InGaSeTe [R3m], Br substituting for Se, under -2.4% of biaxial strain in the (0001) plane (on the ordered crystal's own axes), 1 in 7 by DFT (LDA) (remark: doubtful: it includes the strain energy of another functional's geometry) -> substitution energy E_sub 0.13 eV
rhombohedral GaAlO3 [R3c], Si replacing Ga, 1 in 8 by LAK (remark: doubtful: it includes the strain energy of another functional's geometry) -> substitution energy E_sub 1.95 eV
A15 Nb3Sn, Al replacing Sn, 1 in 8 by DFT-PBEsol -> substitution energy E_sub 0.17 eV
spinel CdAl2O4, Ga replacing Cd, 1 in 8 by DFT-PBE -> substitution energy E_sub -0.36 eV
In3P2Sb [P3m1], Te substituting for Sb, 1 in 4 by DFT-PBEsol (remark: doubtful) -> substitution energy E_sub -0.16 eV
Pb2Sn2S3Se [R3m], P substituting for S (next to 6 Sn), 1 in 12 by DFT-r2SCAN -> substitution energy E_sub 1.22 eV
W3MoSe7Te [Cm], Ta substituting for W (site 1 of 3), 1 in 6 by rev-vdW-DF2 (remark: doubtful: it includes the strain energy of another functional's geometry) -> substitution energy E_sub -0.57 eV
LaLuF6 [P2/m], In substituting for La, 1 in 4 by DFT-r2SCAN (remark: doubtful) -> substitution energy E_sub 6.20 eV
trigonal Cd3S2Se [P3m1], Mn replacing Cd (site 5 of 6), 1 in 18 by SevenNet-l3i5+D3(BJ) (machine-learned potential) -> substitution energy E_sub 0.17 eV
TaNbO5 [Pm], N substituting for O (site 5 of 5), 1 in 20 by DFT-PBE -> substitution energy E_sub 4.58 eV
trigonal ordered SnS1.5Se0.5 [P3m1], Ti replacing Sn (next to 6 S), under +1% of biaxial strain in the (0001) plane, 1 in 8 by PBE+D3(BJ) -> substitution energy E_sub -1.74 eV
monoclinic ordered Si2.5Ge0.5N4 [Pm], O replacing N (site 3 of 8), 1 in 16 by MACE-MPA-0 (machine-learned potential) -> substitution energy E_sub -1.80 eV
orthorhombic Ti2MoSi6 [C222], W replacing Mo, 1 in 4 by DFT-PBEsol -> substitution energy E_sub 0.39 eV
SnSi4C5 [P3m1], Bi substituting for Sn, 1 in 4 by MACE-MPA-0 (machine-learned potential) -> substitution energy E_sub 2.08 eV
orthorhombic SiS2, Sn replacing Si, 1 in 16 by DFT-PBE (remark: doubtful: it includes the strain energy of another functional's geometry) -> substitution energy E_sub 1.32 eV
rhombohedral ordered In0.5Al0.5N [R3m], S replacing N (next to 1 Al and 3 In), 1 in 14 by DFT (LDA) (remark: doubtful: it includes the strain energy of another functional's geometry) -> substitution energy E_sub 1.99 eV